Computed values

[PBEsol + transition-state theory with r2SCAN vibrations] Al adatom on the Al/Cu-terminated (001) surface of C2/m CuAl, β = 125° unit cell, ideal cut with the energetically most stable termination (remark: the same calculation in r2SCAN missed its lab check on pure metals' adatoms): log10 of the defect's own diffusion coefficient in cm²/s at 300 °C (across [0-10]) = -9.5, log10 of the surface mass-transport diffusivity δD in cm³/s at 100 °C (across [0-10], stoichiometric crystal) = -26.8, log10 of the surface mass-transport diffusivity δD in cm³/s at 300 °C (across [0-10], stoichiometric crystal) = -20.6, log10 of the surface mass-transport diffusivity δD in cm³/s at 400 °C (across [0-10], stoichiometric crystal) = -18.9
[r2SCAN + transition-state theory with r2SCAN vibrations] the Si vacancy on Ru/Si-terminated CsCl-type RuSi(110), ideal cut (remark: this method missed its lab check on pure metals' adatoms): log10 of the defect's own diffusion coefficient in cm²/s at 300 °C (along [001]) = -8.4, log10 of the surface mass-transport diffusivity δD in cm³/s at 100 °C (along [001], stoichiometric crystal) = -52.2, log10 of the surface mass-transport diffusivity δD in cm³/s at 300 °C (along [001], stoichiometric crystal) = -37.5, log10 of the surface mass-transport diffusivity δD in cm³/s at 400 °C (along [001], stoichiometric crystal) = -33.4